Q: What does r2SCAN give for Hf3Te (Pm-3m)?
A: The magnetic moment is 0.00 μB/atom.

Q: What does r2SCAN+rVV10 give for SbTe5 (P2/m)?
A: The magnetic moment is 0.00 μB/atom.

Q: What does DD-RSH-CAM with spin-orbit coupling give for tetragonal AlCuTe2 (I-42d, No. 122)?
A: The calculated excess of the least direct gap over the band gap by DD-RSH-CAM is 0.05 eV.

Task: estimate the r2SCAN result for hexagonal Ta3Bi2S6 (P6_3/mcm, No. 193).
Answer: density 7.68 g/cm³, energy above competing phases -38 meV/atom, cohesive energy 5.22 eV/atom and states at Fermi level 0.30 per eV per atom

Q: What does r2SCAN give for orthorhombic CoHfGe (Pnma, No. 62)?
A: The formation energy is -0.63 eV/atom.

Task: estimate the Boltzmann equation in PBEsol result for monoclinic Sr2GeO4 (P2_1/c, No. 14) (temperature: 300).
Answer: mean lattice thermal conductivity at 300 K by the Boltzmann equation in PBEsol 1.81 W/(m K), lattice thermal conductivity in its worst direction at 300 K by the Boltzmann equation in PBEsol 1.54 W/(m K), ratio of the best direction's lattice thermal conductivity to the worst's at 300 K by the Boltzmann equation in PBEsol 1.46, mean width of the phonons, as a share of their frequency, at 300 K by the Boltzmann equation in PBEsol 3.86 % and share of the lattice thermal conductivity that is tunnelling between modes at 300 K by the Boltzmann equation in PBEsol 26.72 %

Q: What does the Boltzmann equation for a metal (on r2SCAN's electron-phonon coupling, with PBEsol's spin-orbit correction) give for tetragonal CuNbHf (P4/nmm, No. 129)?
A: The mean free path of electrons at 300 K in r2SCAN, with any correction for spin-orbit coupling is 3.6 nm, the phonon-limited resistivity at 300 K in r2SCAN, with any correction for spin-orbit coupling is 27.51 μΩ cm, the resistivity at 300 K of a square wire 8 nm wide in r2SCAN, with any correction for spin-orbit coupling is 28.3 μΩ cm, the Drude lifetime of the electrons at 300 K in r2SCAN, with any correction for spin-orbit coupling is 6.7 fs, the ratio of the highest to the lowest resistivity by direction is 2.72 and the phonon-limited resistivity at 300 K along the best direction is 21.72 μΩ cm.

Q: What does r2SCAN give for hexagonal Cd4MgO5 (P-6m2, No. 187)?
A: The formation energy is -1.50 eV/atom.

Q: What does HSE06 give for CaPbTi2O6 (P4/mmm)?
A: The formation energy is -2.77 eV/atom.

Task: estimate the r2SCAN+DMFT at 600 K with a fixed double counting result for Cr3MnAl2 (P4/mmm) (double counting: fixed, bands: r2scan, kelvin: 600).
Answer: resistivity's change with a tenth of the assumed scattering rate 19 %, paramagnet's power factor at 600 K by DMFT 0.4 μW/(cm K²) and paramagnet's electronic thermal conductivity at 600 K by DMFT 10.3 W/(m K)

Task: estimate the r2SCAN result for the (111) face of C-type Gd2O3.
Answer: ionization potential 5.37 eV

Task: estimate the HSE06 result for monoclinic V4CaS8 (Cm, No. 8).
Answer: calculated band gap 0.89 eV

Q: What does r2SCAN+U+rVV10 give for rock-salt CaO?
A: The magnetic moment is 0.00 μB/atom.

Q: What does r2SCAN+U give for delafossite CuFeO2 (R-3m)?
A: The lowest optical vibration is 123 cm⁻¹.

Q: What does r2SCAN give for tetragonal In3LiP2S2 (P-4m2, No. 115)?
A: The density is 4.08 g/cm³ and the cohesive energy is 3.43 eV/atom.

Task: estimate the r2SCAN's bands fitted to HSE06's (with spin-orbit coupling) result for tetragonal Ag2SrGeS4 (I-42m, No. 121) (temperature: 300, bands: hse06, doping: 19).
Answer: band gap of the bands used, in HSE06 with spin-orbit coupling, negative for an overlap 1.36 eV

Q: What does phonons at Γ and the response to a field (r2SCAN) give for hexagonal In2SrP2 (P6_3/mmc, No. 194)?
A: The static permittivity, as AMSET was given it is 16.1 and the polar phonon's effective energy is 36 meV.

Task: estimate the r2SCAN+D4 result for orthorhombic TiOBr (Pmmn, No. 59).
Answer: largest atomic moment 0.66 μB, magnetisation 0.00 T and lead of parallel spins over the best other order -13 meV per magnetic atom

Q: What does r2SCAN give for tetragonal BeCu2GeSe4 (I-42m, No. 121)?
A: The density is 5.36 g/cm³, the energy above competing phases is 36 meV/atom and the cohesive energy is 3.63 eV/atom.

Task: estimate the isotropic Eliashberg theory in PBEsol result for monoclinic Lu5SbTe5 (C2/m, No. 12).
Answer: superconducting temperature by isotropic Eliashberg theory 0.0 K

Task: estimate the an independent-particle absorption spectrum (r2SCAN, shifted to HSE06's gap) result for orthorhombic AgPS (Pnma, No. 62).
Answer: calculated height of the onset of absorption above the band gap 0.29 eV, birefringence at 589 nm 0.659 and refractive index at 589 nm 3.23

Q: What does r2SCAN+U give for tetragonal VNiLiO4 (P4_122, No. 91) (remark: the magnetic order is undecided)?
A: The largest atomic moment is 1.67 μB, the magnetisation is 0.34 T and the lead of parallel spins over the best other order is 0.0 meV per magnetic atom.

Task: estimate the r2SCAN result for tetragonal SnPr4Te3 (I4/mmm, No. 139) (remark: 4f levels left out).
Answer: calculated band gap 0.00 eV

Task: estimate the r2SCAN+rVV10 result for tetragonal GaBe2CuSe4 (I-4, No. 82).
Answer: formation energy -0.73 eV/atom

Q: What does HSE06 give for triclinic Ga4Sc4O11 (P1, No. 1)?
A: The calculated least direct gap is 3.00 eV.

Task: estimate the r2SCAN+rVV10, averaged at 300 K result for 2H-SnS2 (P-3m1).
Answer: mean hole mass 1.16 mₑ

Task: estimate the r2SCAN+rVV10 result for monoclinic CdGeO3 (C2/c, No. 15).
Answer: electrons' distance to the next band at their edge 3.40 eV, holes' least distance to the next band, among the states near their edge 0.00 eV, hole mass in the lightest direction 2.03 mₑ, hole mass in the heaviest direction 4.60 mₑ, distance from the holes' edge to the other spin's 0.00 eV and holes' distance to the next band at their edge 0.26 eV

Task: estimate the r2SCAN result for Li2BaPt (Pmmn).
Answer: volume 23.3 Å³/atom

Q: What does HSE06 give for Ba3Mo2O7 (I4/mmm)?
A: The largest atomic moment is 0.95 μB and the magnetisation is 0.00 T.

Task: estimate the HSE06 result for trigonal BaSi4O9 (P321, No. 150) (temperature: 300).
Answer: share of the heat-carrying phonons' scattering that is by four-phonon collisions at 300 K by the Boltzmann equation in HSE06 6.5 % and free path beyond which half of the heat is carried at 300 K by the Boltzmann equation in HSE06 16.8 nm

Task: estimate the r2SCAN's bands fitted to HSE06's (with spin-orbit coupling) result for orthorhombic Sc2SrS4 (Pnma, No. 62).
Answer: band gap of the bands used, in HSE06 with spin-orbit coupling 2.28 eV

Task: estimate the r2SCAN+rVV10 result for rhombohedral ScLa3S6 (R-3, No. 148).
Answer: density 3.97 g/cm³, energy above competing phases 77 meV/atom and cohesive energy 5.94 eV/atom